First-principles data

- 2H-AlN, Ga dopant on an Al site neighboring a Zn dopant on an Al site, charge 0, spin 1/2, about Cs symmetry, nucleus: Al with 4 N at 1.89 to 1.90 Å, 2.89 Å from the atom with the most spin: HSE06 (remark: the isotropic part lacks core polarization) isotropic ²⁷Al hyperfine coupling a 6.34 MHz, axial ²⁷Al hyperfine coupling b (A∥ = a + 2b) 0.39 MHz